First-principles data

At the r2SCAN with a full core hole level, an O atom (neighbours Ga at 1.86 Å (which has 4 O), Zn at 2.02 Å (4 O), In at 2.19 Å (5 O), In at 2.26 Å (6 O); 2.57 Å from the defect) at an O vacancy (charge 0; the missing O was bonded to 2 In, 1 Ga and 1 Zn; nearest metals In at 2.1 Å, Zn at 2.2 Å, In at 2.3 Å, Ga at 2.4 Å and Zn at 3.3 Å) in a-InGaZnO4 (spectral broadening 1 eV, measured ZnO peak used as the energy calibration standard) (remark: such values missed their lab check; a learned potential made the glass) shows an onset of the O K-edge absorption (where the cross-section reaches 0.25 Mb) of 532.13 eV, a centroid of the O K-edge absorption (over 528 to 548 eV) of 538.61 eV, a peak energy of the O K-edge absorption (1st of 2 peaks) of 534.7 eV and a peak energy of the O K-edge absorption (2nd of 2 peaks) of 539.2 eV.